Q: What does r2SCAN+rVV10//rev-vdW-DF2 give for I loss from adsorbed AlI3 to give AlI2* and I* on the Al/Ni termination of NiAl(110) after preadsorption of 3.2 CH2CHCH2/nm² (surface cell area 0.94 nm²) (remark: the same calculation in rev-vdW-DF2 missed its lab check on clean surfaces' barriers; the layer rearranges into a higher form than its reference, and a lower one may exist; the surface itself rearranges)?
A: The barrier height from the adsorbed reactant to the transition state is 0.43 eV.

Task: estimate the r2SCAN with a full core hole result for an O atom (neighbours In at 2.08 Å (which has 6 O), In at 2.17 Å (6 O), In at 2.28 Å (5 O), In at 2.29 Å (6 O)) in amorphous In-Zn oxide (In:Zn = 5:1) (defect-free, quenched sample 7, 1 eV broadening, energy scale calibrated to ZnO's measured peak) (remark: not checked against measurements; a learned potential made the glass).
Answer: O K-edge absorption cross section at the 1st of 2 peaks 1.26 Mb and O K-edge absorption cross section at the 2nd of 2 peaks 0.85 Mb

Q: What does binary-encounter-Bethe (BEB) theory on G0W0 levels//ωB97X-D3(BJ) give for gaseous SeMe(OtBu) (name: (tert-butoxo)(methyl)selenium) (remark: not checked against measurements)?
A: The electron-impact TICS at 70 eV is 21.1 Å², the electron-impact TICS at 100 eV is 20.4 Å², the electron-impact TICS at 200 eV is 16.0 Å², the electron-impact TICS at 500 eV is 9.30 Å² and the electron-impact TICS at 1000 eV is 5.61 Å².

Q: What does DD-r2SCAN give for Ge on Al's site in α-Al2O3 (space group R-3c) (net spin 1 μB at charge -2 and 0 μB at charge -3) (remark: one charge is never the lowest (negative U); such values missed their lab check)?
A: The vertical electron photoionization energy of the defect in charge state -3 is 2.97 eV and the classical (Franck-Condon) emission energy for radiative hole capture at charge -3 is 7.18 eV.

Task: estimate the ωB97M-V with measured sublimation enthalpies result for the reaction NiCp2(g) → Ni(s) + 5 C2H2(g) (remark: this method missed its lab check).
Answer: reaction enthalpy at 298 K 8.74 eV

Q: What does hybrid DFT (HSE06) give for Ni interstitial migration in sinoite (N2OSi2) (path: the lowest for long-range travel along one line, charge 0) (remark: a rival form or path lies close; not checked against measurements)?
A: The lowest eigenvalue of the saddle-point elastic dipole tensor relative to the orientation-averaged ground state (positive for lattice expansion) is 1.2 eV, the middle eigenvalue of ΔP = P_saddle − ⟨P_ground state⟩, with ⟨ ⟩ the average over orientations (positive for lattice expansion) is 2.4 eV and the highest principal value of the activation elastic dipole tensor (saddle point minus orientation-averaged ground state, positive for expansion) is 4.8 eV.

Task: estimate the r2SCAN+rVV10 on rev-vdW-DF2 geometries result for an ordered monolayer of the amine C18H39N (R-NH2 → RNH2*, R = octadecyl) on bare Cu(110) (5.58 molecules per nm², 1 per cell) (remark: this kind of calculation missed its lab check; such changes were mostly too negative; a thicker slab binds a little more weakly).
Answer: WF shift vs. uncoated substrate -2.76 eV

Q: What does BEEF-vdW on rev-vdW-DF2 geometries give for an ordered monolayer of the phosphonic acid C18H39O3P (R-PO(OH)2 → RPO3H* + ½ H2, R = octadecyl) on clean Pt(111) (3.75 molecules per square nanometre, with 1 in the computational cell) (remark: this kind of calculation missed its lab check; such changes were mostly too negative)?
A: The WF shift vs. uncoated substrate is -1.60 eV.

Q: What does PBEsol ΔSCF on r2SCAN+rVV10 geometries give for an O atom (bonded to C, and to Hf of the surface) of intact adsorbed COS on monoclinic HfO2(-111) hydroxylated to 2.3 bridged and 2.3 terminal OH groups/nm² (adsorbed at an areal density of 0.76/nm²) (remark: not checked against measurements; at best metastable, as a reacted form is lower)?
A: The O 1s core-electron binding energy shift (ΔCEBE) relative to O bound to C in an isolated COS molecule is -3.40 eV.

Task: estimate the DFT (r2SCAN) result for Al on Y's site next to interstitial O in cubic Y2O3 (space group Ia-3) (charge 0, C1 symmetry, local vibrational mode: the 2nd highest of 2, mainly a stretch of O-Al) (remark: its lab check passed, but had no case like this; may lie within the host's longitudinal optical band).
Answer: change in harmonic vibrational frequency on ¹⁸O labelling of one ¹⁶O lying 1.84 Å from the Al of the defect -14.4 cm^-1

Q: What does HSE06-D3(BJ)//r2SCAN+rVV10 give for a neutral As atom on N's site in H-covered AlN(0001) (H on three top atoms in four, 1.00 nm² cell) (remark: r2SCAN+rVV10 missed its lab check; includes a rearrangement of the surface)?
A: The segregation energy from the sixth atomic layer to the second atomic layer (negative if favourable) is -2.70 eV and the segregation energy from the sixth atomic layer to the fourth atomic layer (negative if favourable) is -0.57 eV.

Task: estimate the r2SCAN+rVV10 result for the etch step COF2(g) → COF (on 1 Ga and 1 O) + F (on 2 Ga), with the surface's Ga-O parted (COF2 breaking its C-F bond) on unpassivated β-Ga2O3 (010) surface (1.37 nm² surface cell) (remark: not checked against measurements; the surface is metastable, as it has a lower form).
Answer: E_ads of the reactant (negative if bound) -0.91 eV and E_rxn (product minus isolated reactants) -3.64 eV

Task: estimate the RPBE//rev-vdW-DF2 result for IrF(ads) → Ir(ads) + F(ads) on B-covered Ir(111) (23.3 B atoms/nm²) (surface cell area 1.03 nm²) (remark: this method puts whole depositions too far uphill; the surface itself rearranges; the search may have missed a lower arrangement of the layer).
Answer: ΔE_rxn (species adsorbed separately) -0.77 eV

Q: What does DD-PBE0 on HSE06 geometries give for a vacancy of Ge next to interstitial H in diamond-cubic Ge (space group Fd-3m) (at the measured lattice, charge 0, spin 1/2, about Cs symmetry, nucleus: Ge with 4 Ge at 2.45 to 2.48 Å, 2.48 Å from the atom with the most spin, mean of 2 alike) (remark: probably depends on the cell's size; sensitive to the k-mesh)?
A: The site spin magnetisation (Voronoi-cell integration) is 0.041 electrons.

Q: What does TASK give for C_O with added H near the a-Al2O3/a-InGaZnO4 interface (0.1 Å from interface 2 on the amorphous InGaZnO4 side) (remark: one site in one model; the glass itself may hold the carrier; the defect moves or rebonds away from this site; its depth differs with its charge; the same calculation in HSE06 missed its lab check)?
A: The thermodynamic charge-state transition energy (+3/-1) measured from the valence band top of amorphous InGaZnO4 is 1.90 eV.

Task: estimate the DFT (r2SCAN) result for the 20 non-hydroxyl O atoms (those within 4 Å of the defect) at an O vacancy with two H 3.6 and 3.9 Å away (charge +2; as one H on metal and a hydroxyl; the missing O was bonded to 1 In and 3 Zn; the metals nearest to the vacant site are Zn at 1.7 Å, Zn at 2.2 Å, Zn at 2.2 Å, In at 2.5 Å and Zn at 3.0 Å) in amorphous In-Ga-Zn oxide (In:Ga:Zn = 2:1:3) (remark: not checked against measurements; a learned potential made the glass; without the cell's charged background, about 0.2 eV higher per unit of positive charge).
Answer: initial-state ⟨EB(defect) − EB(no defect)⟩ for the O 1s level of the same atoms 0.12 eV

Task: estimate the one-shot HSE06 on r2SCAN+rVV10 orbitals and geometries result for a free-standing (110) film of 10 cation layers cut from zinc blende (F-43m) GaN (indexed on a 4.5 × 4.5 × 4.5 Å cell, 2×2 cell, with 3 H2O taken up on each face per 57 Å² cell) (remark: not checked against measurements; sensitive to the arrangement of H; the k-mesh can miss a band edge).
Answer: electron affinity from the bulk CBM, averaged over both surfaces 3.48 eV

Q: What does rev-vdW-DF2 give for atomic H adsorbed on Rh(211) precovered with 7.5 C per nm² (1.07 nm² cell) (remark: this method missed its lab check on clean surfaces; the surface itself rearranges; the search may have missed a lower arrangement of the layer; may include a further rebuilding of the surface)?
A: The formation energy referenced to gas-phase H2 is -0.60 eV and the weakening of adsorption relative to the clean surface (positive if weaker) is -0.03 eV.

Q: What does DFT (r2SCAN) give for ZnO (P63mc) with V on 1.39% of the Zn sites (5.9×10²⁰ cm⁻³) (periodic array of neutral dopants, at the undoped r2SCAN lattice, no spin-orbit coupling) (remark: not checked against measurements)?
A: The doping-induced valence band edge shift (aligned at the host cores) is -0.027 eV, the retained spectral weight at the valence band maximum (VBM) is 95 %, the projection of the VBM state onto V is 0.1 %, the spin splitting at the top of the valence band (E_minority − E_majority) is 0.002 eV, the EC(doped) − EC(undoped) with the host cores aligned is -0.001 eV and the spectral weight PKm(k) of the conduction band edge state is 100 %.

Task: estimate the DFT (r2SCAN) result for an O atom (bonded to 1 Ga and 3 Zn; 2.77 Å from the defect) at interstitial H (charge +1; as a hydroxyl; nearest metals Zn at 2.3 Å, Ga at 2.3 Å, Zn at 2.4 Å, Ga at 2.6 Å and Ga at 2.6 Å) in amorphous Ga-Zn oxide (Ga:Zn = 1:1) (remark: not checked against measurements; a learned potential made the glass; without the cell's charged background, about 0.2 eV higher per unit of positive charge; with the core hole its sign may differ).
Answer: initial-state O 1s core-level shift (CLS) from the mean O binding energy in the defect-free film 0.34 eV and initial-state oxygen 1s core-electron binding energy minus that of the same atom without the defect 0.13 eV

Task: estimate the r2SCAN + one-dimensional multiphonon theory with HSE06 coupling result for Al on Si's site next to a vacancy of Si in 4H-SiC (space group P63mc) (on the hexagonal site of Si and the quasi-cubic site of Si, net spin 3 μB at charge -2 and 2 μB at charge -3) (remark: the spin is unsure; the pair isn't bound at some charges; such values missed their lab check badly, and real capture can be far faster).
Answer: direct multiphonon electron capture cross-section at 300 K, charge state -2 3.2e-20 cm²

Q: What does LC-ωPBE-D3(BJ)/SMD//B3LYP-D4 give for the reaction in water of the OH⁻ anion with the silicon nitride model compound SiF3-NHSiH3 to break the Si–N bond (associative pathway, 2 additional explicit waters, etchant concentration 1 mol/L) (remark: this method missed its lab check; the change with temperature is unreliable; ωB97M-V's Si-N barriers are far below those from measured etch rates)?
A: The log10 of the reaction rate per bond in 1/s from the Eyring equation at 80 °C with 1 M etchant is 4.2.

Q: What does DFT (r2SCAN) give for an O atom (bonded to 4 Zn; 3.08 Å from the defect) at interstitial H (charge +1; as a hydroxyl; nearest metals Zn at 2.4 Å, In at 2.6 Å, In at 2.7 Å, Zn at 2.9 Å and Zn at 3.0 Å) in amorphous In-Ga-Zn-O (In:Ga:Zn = 1:1:2) (remark: not checked against measurements; a learned potential made the glass; without the cell's charged background, about 0.2 eV higher per unit of positive charge; with the core hole its sign may differ)?
A: The initial-state O 1s core-level shift (CLS) from the mean O binding energy in the defect-free film is 0.37 eV and the initial-state oxygen 1s core-electron binding energy minus that of the same atom without the defect is 0.08 eV.

Task: estimate the LAK on r2SCAN geometries result for a Ga atom (bonded to 4 O; 2.99 Å from the defect) at an O vacancy (charge +2; the missing O was bonded to 3 Zn; nearest metals Zn at 1.8 Å, Zn at 1.9 Å, Ga at 3.0 Å, Ga at 3.1 Å and Ga at 3.2 Å) in gallium zinc oxide (amorphous, 1 Ga per 2 Zn) (remark: such values missed their lab check; a learned potential made the glass; includes a lasting rearrangement of the glass).
Answer: nuclear quadrupole coupling constant C_Q of ⁷¹Ga 26.1 MHz

Task: estimate the r2SCAN+rVV10 result for the etch step *Al + *OH + HCl(g) + H2O(g) → *Al-Cl + H2O(g) + H2O(g) (HCl turning OH into H2O, with H2O as the proton's relay) on AlN(0001) with 0.75 ML OH and 0.25 ML H2O on the top-layer Al sites (1.00 nm² surface cell) (remark: the polar slab has an unscreened field; the surface is metastable, as it has a lower form).
Answer: change in zero-point energy on co-adsorption of the two molecules before they react 0.18 eV

Q: What does PBE0-D3(BJ) on r2SCAN+rVV10 geometries give for the reaction B-C + HBr → B-Br + H-C of one molecule with one B-C bond in amorphous SiBCN containing 8 atomic percent hydrogen (modeled as Si28B24N54C8H10) (one representative bond, d(B–C) = 1.65 Å, attacked B bound to 2 N + 1 C, leaving C to 3 B + 1 Si, angles to the bond at C = 103°, 113°, 117°) (remark: the same calculation in r2SCAN+rVV10 missed its lab check on reaction energies; the glass is a bond-switching model; this glass's gap and easiest reactions may be those of defects; the molecule splits at another bond first)?
A: The energy of reaction from the separated gas molecule and glass, negative when energetically favored is -0.94 eV.

Q: What does rev-vdW-DF2//r2SCAN+rVV10 give for the reaction Co(THF)2* + 2 Cl* → CoCl2(THF)2(g) at the added Co atom (originally bonded to 4 Cl) on CoCl2(10-14) with a single CoCl2 unit added (1.49 nm² surface cell) (remark: not checked against measurements; its electronic state is in doubt)?
A: The desorption energy of the etching product is 1.47 eV.

Task: estimate the PBEsol on r2SCAN geometries result for Au diffusion via vacancies in AlNTi2 (space group P6_3/mmc) (occupying the Al lattice site, associated with a missing Al atom) (remark: not checked against measurements).
Answer: impurity–vacancy binding energy (positive if attractive) 0.03 eV

Q: What does RPBE on rescaled r2SCAN geometries give for the H_i defect in N5Ta4 (space group I4/m) (a further low-energy defect structure, 1 N adjacent to the H atom, which lies 1.22 Å from the closest ideal N site) (remark: not checked against measurements)?
A: The energy above the r2SCAN ground-state configuration (H coordinated by 1 N, ZPE not included) is -0.06 eV.

Task: estimate the DFT (r2SCAN) result for an isolated [0001] nanowire with a diameter of 1 nm, made of Re (space group P6_3/mmc) (24 atoms in one repeat length).
Answer: average relaxation-induced bond strain with respect to the ideal as-cut geometry -1.9 % and maximum internuclear distance across the wire 8.1 Å

Task: estimate the DFT (r2SCAN) result for carbon trapped by the molybdenum vacancy in AlMo3 (space group Pm-3n) (4 Mo and 2 Al around the carbon atom).
Answer: C vibrational energy ħω (lowest of three modes, frozen host lattice) 28 meV, C LVM energy (middle of 3 modes, fixed host) 44 meV and vibrational quantum hν of C in a rigid host (stiffest of three modes) 62 meV

Task: estimate the harmonic transition-state theory on RPBE//rev-vdW-DF2 result for the reaction MoOCl4* → MoOCl3* + Cl* on Si-terminated Mo3Si(110) precovered with 14.8 H per nm² (1.35 nm² cell) (remark: the saddle has no imaginary mode on a rigid slab; the layer rearranges into a higher form than its reference, and a lower one may exist; any barrier to entering the layer is left out; may be too fast, as any rise to the separated fragments isn't counted).
Answer: log10 of the reactive sticking probability at 300 °C, assuming no blocking by the layer 0.0